Q: What does hybrid DFT (HSE06) give for orthorhombic PdSi (remark: doubtful: it includes the strain energy of another functional's geometry)?
A: The energy of formation is -0.6 eV/atom.
In experiments on PdSi (Pnma), the formation enthalpy is -54 kJ/mol.

Task: estimate the rSCAN result for cubic Laves phase NbCo₂.
Answer: density of states within about 0.4 eV of the Fermi level 1.450 states/eV per atom

Q: What does MGGAC give for an Ir3 Mo1 Ti4(100) slab in I4/mmm (10.9 Å thin film)?
A: The work function is 4.7 eV.

Q: What does DFT (PBEsol) give for Ni substituting for Mn in TiMo2Mn in F-43m (1 in 8)?
A: The substitution energy is 0.1 eV.

Task: estimate the PET-MAD-S 1.6 (machine-learned potential) result for neutral Pd on the Au site in Au1 Mg4 Pd3 in R3̄m (32-site supercell, all Δμ = 0 relative to the elemental phases).
Answer: defect formation energy -0.3 eV

Task: estimate the DFT (r2SCAN) result for B1 Co6 Zr2 in Fm3̄m.
Answer: density of states within about 0.4 eV of the Fermi level 0.392 states/eV per atom, spin polarisation near the Fermi level -54.34 % and largest spin moment on one atom 0.724 μB

Task: estimate the DFT (r2SCAN) result for Ag3 Cu3 Ti4 in Amm2 (remark: not the ground state).
Answer: volume 15 Å³/atom

Task: estimate the DFT (LDA) result for a 2D sheet of Br1 Cl1 Th1 in P2₁/m (2 monolayers).
Answer: density of states within about 0.2 eV of the Fermi level 0.488 states/eV per atom

Task: estimate the SevenNet-0 (machine-learned potential) result for a neutral O vacancy (next to 1 Pt and 2 Sn) in a sheet of O6 Pt2 Sn1 (27-site supercell, all Δμ = 0 relative to the elemental phases).
Answer: defect formation energy 2.7 eV

Task: estimate the PBEsol+D3(BJ) result for a B2 N1 P1(100) slab in P4̄m2 (7.2 Å thin film).
Answer: ionization energy 4.7 eV

Task: estimate the DFT (PBEsol) result for a neutral Ge vacancy in Mn3Ge in I4/mmm (32-atom cell, Mn-rich).
Answer: defect formation energy 2.9 eV

Task: estimate the rev-vdW-DF2 result for a neutral interstitial H atom in Ac1 Li2 Na1 P2 in P3̄m1 (54-site supercell, all Δμ = 0 relative to the elemental phases) (remark: doubtful: it includes the strain energy of another functional's geometry).
Answer: defect formation energy 0.8 eV

Task: estimate the MACE-MPA-0 (machine-learned potential) result for Ca4 Mg5 Sc1 in P4/mmm.
Answer: bulk modulus 28 GPa

Task: estimate the DFT (r2SCAN) result for Cu1 Pt2 Y1 in P4/mmm.
Answer: density of states within about 0.4 eV of the Fermi level 0.161 states/eV per atom

Task: estimate the DFT (r2SCAN) result for Mg substituting for Al in Cu3Al in Pmmn (1 in 8).
Answer: substitution energy 0.7 eV

Task: estimate the DFT (PBEsol) result for MoO₃-II.
Answer: calculated widest gap near the Fermi level 1.973 eV and calculated gap between filled and empty levels 1.973 eV
When MoO3 (α) is measured, the band gap is 3.0 eV (approximate, reported values vary from 2.7 to 3.2 eV).

Q: What does DFT (r2SCAN) give for Bi1 La3 Sb3 Y1 in Amm2?
A: The energy of formation is -1.4 eV/atom.

Q: What does GW (G₀W₀@HSE06) give for Br1 Cl4 Cs2 Hf1 I1 in I4mm?
A: The calculated band gap is 5.8 eV.

Task: estimate the DFT (r2SCAN) result for an In1 Na5 O4(010) slab in Pmmn (11.4 Å thin film).
Answer: ionization energy 3.7 eV

Task: estimate the rVV10 result for a 2D sheet of Hf3 Se8 Te2 Ti2 in Cm (1 monolayer).
Answer: work function 5.2 eV

Task: estimate the optB88-vdW result for As1 Cu1 K2 P1 Rb3 in R3m.
Answer: volume 32 Å³/atom

Q: What does DFT (r2SCAN) give for Ag2 Co1 F6 Pd1 in P1̄?
A: The elastic Debye temperature is 229.9 K.

Task: estimate the r²SCAN+rVV10 result for a neutral Ni-on-Ge antisite in YNiGe in Pnma (24-atom cell).
Answer: density of states within about 0.4 eV of the Fermi level 0.589 states/eV per atom

Q: What does DFT (r2SCAN) give for a neutral Ar interstitial in ScZr4Se8 in R-3m (26-atom cell, from the pure elements)?
A: The defect formation energy is 2.7 eV.

Q: What does DFT (LDA) give for Hf3 S10 Ti2 in C2/m?
A: The calculated band gap is 0.3 eV.

Task: estimate the DFT (r2SCAN) result for a Cu2 Ge2 Mg2 Y1(112̄0) slab in R3̄m (8.4 Å thin film).
Answer: surface energy 1.1 J/m2

Task: estimate the DFT (r2SCAN) result for a Fe1 Ir1 Ru1 Si1(110) slab in F4̄3m (6.2 Å thin film).
Answer: mean distance to the nearest neighbour 2.492 Å, distance between the film's outermost nuclei 4.468 Å and shortest distance between two atoms 2.447 Å

Q: What does r²SCAN+SOC give for a neutral Ti vacancy in Ti3In in Pm-3m (32-atom cell, In-rich) (remark: doubtful: it includes the strain energy of another functional's geometry)?
A: The defect formation energy is 1.7 eV.

Task: estimate the HISS result for a Ni2 Si2 Ti1 W1(010) slab in P2₁/m (5.4 Å thin film).
Answer: work function 5.0 eV

Q: What does hybrid DFT (HSE06) give for Sc4InAlN6 in Pmm2?
A: The lattice constant a is 3.146 Å, the lattice constant b is 4.481 Å and the lattice constant c is 9.397 Å.

Task: estimate the optPBE-vdW result for B3 Ga1 N3 P1 in P3m1.
Answer: calculated smallest direct gap 0.836 eV

Task: estimate the WC result for a (10-11) film of Ta7Cr6 (about 8 Å thick, with Co for the outermost Cr).
Answer: net moment 0.1 μB/atom